DFT results

| Crystal | System | Method | Ti-N Wiberg bond order (bond to the leaving group) | Intrinsic atomic orbital charge on the central Ti [e] | Intrinsic atomic orbital charge on the leaving N [e] |
|---|---|---|---|---|---|
| second saddle point on the aqueous HCl pathway breaking the Ti-N bond of Ti(OH)3-NH2, a cluster model of a surface-oxidised nitride of Ti | 3 further explicit waters, etchant at 1 mol/L, its parts already together, a path on which the metal first binds the new group; at this point: Ti-N breaks | ωB97M-V/SMD//B3LYP-D4 | 0.06 | 1.31 | -0.85 |